Task: estimate the r2SCAN+rVV10 result for the reaction O-[C3H9Si]* + Ru(acac)3 → O-Ru(acac)2* + [C3H9Si]acac (Ru(acac)3 = tris(acetylacetonato)ruthenium) at a full inhibitor layer of (dimethylamino)trimethylsilane (bound by SiMe3(NMe2) + H* → SiC3H9* + C2H7N; 2.8 per nm²), less one molecule per cell, on OH-terminated amorphous SiO$_2$ (4.1 OH nm⁻²) (surface cell area 1.45 nm²) (remark: not checked against measurements; a higher saddle may lie on the way; crowded by its periodic images; one patch of a glass that a learned potential made; the slab has a lower form).
Answer: reaction barrier from the adsorbed state 3.40 eV

Q: What does HSE06-D3(BJ)//r2SCAN+rVV10 with a ωB97M-V cluster correction give for the etch step (*Si)3Si(NH2) + HCl(g) → (*Si)2SiCl(NH2) + *SiH (HCl breaking the Si-Si back bond) on (111)-oriented silicon in which every top surface atom carries one H atom (cell area 1.15 nm²) (remark: r2SCAN+rVV10 missed its lab check on barriers; a lower path may exist)?
A: The activation energy E$_a$ with respect to the adsorbed reactant state is 1.78 eV, the relative TS energy (separated reactants = 0) is 1.52 eV and the backward activation energy E$_a$,b is 1.57 eV.